Calculated properties

Crystal  Space group  Theory  Result
hexagonal antiperovskite Ba3NSb(11-20)  -  r2SCAN+rVV10  surface energy 0.70 J/m^2
Al2MgS2Se2  R-3m, No. 166  r2SCAN meta-GGA  calculated density 3.09 g cm⁻³; formation energy ΔEcp relative to the most competing phases -1 meV atom⁻¹; cohesive energy Ec 4.12 eV/atom